Calculations on Hf0.75Zr0.25O2:Mg (Pca2₁, 3.12% cation-site substitution, 1.56% of O sites vacant for charge balance) (stress-free, one quasi-random Hf23Zr8MgO63 cell, lowest unconstrained path found for polarization reversal in 32 formula units) with DFT (PBEsol) (remark: not checked against measurements) yield an activation barrier for ferroelectric switching of 52.2 meV per formula unit.
Calculations on polar orthorhombic (Pca21) Hf0.5Zr0.5O2 with La on 12.5% of the cation sites and compensating vacancies on 3.12% of the O sites ((001) film at 0% biaxial strain, one quasi-random Hf14Zr14La4O62 cell, uniform polarization reversal with oxygen crossing the cation planes, through Pbcm) with DFT (r2SCAN) (remark: not checked against measurements; includes an atom's hop to another site) yield an activation barrier for ferroelectric switching of 181.1 meV per formula unit, an E_reversed − E_initial (dopants fixed in place) of 53.6 meV per formula unit and a spontaneous polarisation along c, taken as half the switched charge of 74.2 μC/cm2.
With DFT (LDA), we obtain for the wurtzite polymorph of Al0.75Sc0.25N with As substituting for 8.33 of every 100 anions (stress-free, one quasi-random Al36Sc12N44As4 cell, uniform polarization reversal through the layered hexagonal structure) (remark: not checked against measurements) an activation barrier for ferroelectric switching of 188.8 meV per formula unit, an E_reversed − E_initial (dopants fixed in place) of 30.1 meV per formula unit and a spontaneous polarisation along c, taken as half the switched charge of 104.0 μC/cm2.
With DFT (LDA), we obtain for HfO2:La (Pca2₁, 12.5% cation-site substitution, 3.12% of O sites vacant for charge balance) ((001) film at 0% biaxial strain, one quasi-random Hf28La4O62 cell, lowest unconstrained path found for polarization reversal in 32 formula units) (remark: not checked against measurements) an activation barrier for ferroelectric switching of 80.9 meV per formula unit.
With DFT (r2SCAN), we obtain for Sn-doped polar orthorhombic Hf0.5Zr0.5O2 (Pca2₁) with Sn on 6.25% of cation sites ((111) film at 0% biaxial strain, one quasi-random Hf15Zr15Sn2O64 cell, lowest unconstrained path found for polarization reversal in 32 formula units) (remark: not checked against measurements) an activation barrier for ferroelectric switching of 54.4 meV per formula unit.
With DFT (r2SCAN), we obtain for polar orthorhombic Hf0.5Zr0.5O2 (Pca2₁) with N on 3.12% of anion sites, charge-compensated by vacancies on 1.56% of O sites ((111) film at +2% biaxial strain, one quasi-random Hf16Zr16O61N2 cell, uniform polarization reversal through the tetragonal structure) (remark: not checked against measurements) an activation barrier for ferroelectric switching of 35.8 meV per formula unit, an E_reversed − E_initial (dopants fixed in place) of -4.8 meV per formula unit and a spontaneous polarisation along c, taken as half the switched charge of 42.2 μC/cm2.
With HSE06 on r2SCAN+rVV10 geometries, we obtain for wurtzite ZnS with Ca on 25% of the cation sites (stress-free, one quasi-random Zn36Ca12S48 cell, uniform polarization reversal through the layered hexagonal structure) (remark: not checked against measurements) an activation barrier for ferroelectric switching of 192.9 meV per formula unit.
Calculations on wurtzite AlN co-doped with Zn (8.33% of cation sites) and Sn (8.33% of cation sites) (stress-free, one quasi-random Al40Zn4Sn4N48 cell, uniform polarization reversal through the layered hexagonal structure) with HSE06 on r2SCAN+rVV10 geometries (remark: not checked against measurements) yield an activation barrier for ferroelectric switching of 258.3 meV per formula unit.
With DFT (PBEsol), we obtain for Hf0.5Zr0.5O2:Mg (Pca2₁, 6.25% cation-site substitution, 3.12% of O sites vacant for charge balance) ((111) film at -2% biaxial strain, one quasi-random Hf15Zr15Mg2O62 cell, lowest unconstrained path found for polarization reversal in 32 formula units) (remark: not checked against measurements) an activation barrier for ferroelectric switching of 16.3 meV per formula unit.
Calculations on wurtzite ZnO with Mn on 4.17% of the cation sites (stress-free, one quasi-random Zn46Mn2O48 cell, uniform polarization reversal through the layered hexagonal structure) with r2SCAN+rVV10 (remark: not checked against measurements; a structure has almost no gap, so the k-mesh may be too coarse) yield an activation barrier for ferroelectric switching of 103.6 meV per formula unit and an E_reversed − E_initial (dopants fixed in place) of 0.0 meV per formula unit.
Calculations on Ti-doped polar orthorhombic HfO2 (Pca2₁) with Ti on 12.5% of cation sites ((001) film at 0% biaxial strain, one quasi-random Hf28Ti4O64 cell, uniform polarization reversal with the polar and spacer layers swapping roles) with HSE06 on r2SCAN+rVV10 geometries (remark: not checked against measurements; may be too low, as this method's own top may lie elsewhere) yield an activation barrier for ferroelectric switching of 24.5 meV per formula unit.
With DFT (r2SCAN), we obtain for wurtzite GaN co-doped with Li (16.7% of cation sites) and Ta (16.7% of cation sites) (stress-free, one quasi-random Ga32Li8Ta8N48 cell, lowest unconstrained path found for polarization reversal in 48 formula units) (remark: not checked against measurements) an activation barrier for ferroelectric switching of 62.4 meV per formula unit.